First-principles data

Q: What does r2SCAN meta-GGA give for tetragonal BaMn₃Co₈Sn₃Sb₂ (P4/mmm)?
A: The largest local moment is 3.43 μB, the magnetic polarization J is 0.00 T, the magnitude of the spin polarisation P at the Fermi energy is 0.00 % and the min(E_non-FM) − E_FM is -5 meV per magnetic atom.

Task: estimate the HSE06 hybrid DFT result for rhombohedral BiSiAsO₅ (R3).
Answer: theoretical energy band gap 4.88 eV

Task: estimate the r2SCAN meta-GGA result for hexagonal W₈C₇ (P-6m2).
Answer: modulus of elasticity in shear 207 GPa and modulus of elasticity 524 GPa

Task: estimate the r2SCANh result for tetragonal Hf₁₁TiN₁₆ (P-4).
Answer: volume per atom 10.7 Å3/atom

Task: estimate the r2SCAN meta-GGA result for orthorhombic Fe₅Co₂Al (Pmma).
Answer: bulk elastic modulus 174 GPa

Q: What does r2SCAN+rVV10 give for tetragonal MgHgS₂ (P-4m2)?
A: The volume per atom is 21.3 Å3/atom.

Q: What does r2SCAN+rVV10 give for tetragonal K₃Nb₄W₁₈Bi₄ (P4/mmm)?
A: The Wulff-averaged surface energy is 0.46 J m-2, the fractional area of the dominant set of symmetry-equivalent faces on the Wulff polyhedron is 83 %, the flatness of the Wulff polyhedron is 8.95, the particle elongation (Gibbs–Wulff construction) is 1 and the Wulff crystal sphericity is 0.46.

Task: estimate the PBE0 result for monoclinic Ca₂HfTiO₆ (P2₁/c).
Answer: volume per atom 11.9 Å3/atom

Task: estimate the r2SCAN meta-GGA result for monoclinic CaMgSnSiP₄ (Pc).
Answer: theoretical smallest direct band-gap energy E_g,dir 1.65 eV and theoretical band gap with SOC 1.65 eV

Q: What does r2SCAN meta-GGA give for Sr2ZnTaO5F (Pc)?
A: The ρ is 6.64 g/cm³, the energy above the lowest-energy combination of other phases is 62 meV atom⁻¹ and the cohesive energy (E_coh) is 5.85 eV/atom.

Task: estimate the HSE06 hybrid DFT result for tetragonal CsGe₄BSe₁₀ (I-4).
Answer: theoretical energy band gap 2.74 eV

Task: estimate the HSE06 hybrid DFT result for monoclinic La₂CoVO₆ (P2₁/c).
Answer: theoretical energy band gap 2.31 eV